First-principles data

1. Zr5In4 (space group P6_3/mcm): DFT (r2SCAN) mean Bader basin volume (Zr) 18.6 Å³, mean Bader basin volume (In) 27.2 Å³
2. Y3TeBr7 (space group Cm): r2SCAN+rVV10 mean Bader basin volume (Y) 15.1 Å³, mean Bader basin volume (Te) 48.3 Å³, mean Bader basin volume (Br) 40.4 Å³
3. Hf4SnSi (space group P4/mcc): DFT (r2SCAN) mean Bader basin volume (Hf) 18.7 Å³, mean Bader basin volume (Sn) 25.5 Å³, mean Bader basin volume (Si) 21.6 Å³
4. Mn3VI8 (space group R-3m): r2SCAN+U+rVV10 mean Bader basin volume (Mn) 13.5 Å³, mean Bader basin volume (V) 13.4 Å³, mean Bader basin volume (I) 43.8 Å³
5. Cu3Au4Al2 (space group C2/m): DFT (r2SCAN) mean Bader basin volume (Cu) 12.0 Å³, mean Bader basin volume (Au) 20.8 Å³, mean Bader basin volume (Al) 6.8 Å³
6. Y2Zr3Ni4 (space group P21/c): DFT (r2SCAN) mean Bader basin volume (Y) 16.5 Å³, mean Bader basin volume (Zr) 16.4 Å³, mean Bader basin volume (Ni) 22.2 Å³
7. Pd2PbBi (space group Cmc21): DFT (r2SCAN) mean Bader basin volume (Pd) 19.0 Å³, mean Bader basin volume (Pb) 22.6 Å³, mean Bader basin volume (Bi) 24.0 Å³
8. RbEu3F10 (space group Fm-3m): DFT (r2SCAN) mean Bader basin volume (Rb) 24.4 Å³, mean Bader basin volume (Eu) 14.2 Å³, mean Bader basin volume (F) 14.0 Å³
9. Sr7Ru6O21 (space group R3): DFT (r2SCAN) mean Bader basin volume (Sr) 15.6 Å³, mean Bader basin volume (Ru) 10.0 Å³, mean Bader basin volume (O) 12.1 Å³
10. YReB4 (space group Pbam): DFT (r2SCAN) mean Bader basin volume (Y) 12.6 Å³, mean Bader basin volume (Re) 14.8 Å³, mean Bader basin volume (B) 8.7 Å³
11. Ca3Cu2Zn2Si4 (space group Immm): DFT (r2SCAN) mean Bader basin volume (Ca) 13.7 Å³, mean Bader basin volume (Cu) 19.9 Å³, mean Bader basin volume (Zn) 15.7 Å³, mean Bader basin volume (Si) 23.6 Å³
12. SnN2Se2 (space group C2/m): r2SCAN+rVV10 mean Bader basin volume (Sn) 16.5 Å³, mean Bader basin volume (N) 19.2 Å³, mean Bader basin volume (Se) 33.4 Å³